DFT results

Formula, Symmetry, System, Method, Remark, Result
β-Si3N4, "P63/m, no. 176", "complex formed by O at the N position and a Si antisite on the N site, N site (3 × Si, 1.73–1.74 Å), q = 0", r2SCAN meta-GGA, -, net Bader charge of one silicon atom located 2.8 Å from the centre of the defect 1.88 e; net Bader charge of one nitrogen atom located 3.2 Å from the centre of the defect -2.31 e; average net Bader charge of 2 nitrogen atoms at a distance of 3.3 Å from the defect centre -2.31 e; net Bader charge of one silicon atom located 3.4 Å from the centre of the defect 3.11 e; average net Bader charge of 2 nitrogen atoms at a distance of 3.8 Å from the defect centre -2.30 e; net Bader charge of one nitrogen atom located 3.9 Å from the centre of the defect -2.31 e
amorphous SiO2 with 4.1 Si-CH3 per nm², -, "surface Si atom (bonded to 4 O; 2.2 Å below the adsorbate-free surface's top heavy atom) beside reacted Cl2 (split into CH3Cl (with CH3 from the slab, with no bond to the surface) and Cl (on Si)), coverage 0.69 per nm²", r2SCAN on r2SCAN+rVV10 geometries, "one small patch, and a learned potential made the glass; other products may be lower", Q_Bader of Si (ground state) 3.23 e; Bader charge of Si with the core hole (hole charge included) 3.48 e
clean (100) surface of silicon with p(2×2) ordering of buckled dimers, -, "surface Si atom (bonded to 3 Si, and to N of the adsorbate; 0.2 Å below the adsorbate-free surface's top heavy atom) beside the adsorbed product of the step SiMe3(NMe2) → SiMe3* + NMe2*, at a coverage of 0.85/nm²", r2SCAN on r2SCAN+rVV10 geometries, the product may have lower forms, Q_Bader of Si (ground state) 0.93 e; Bader charge of Si with the core hole (hole charge included) -0.23 e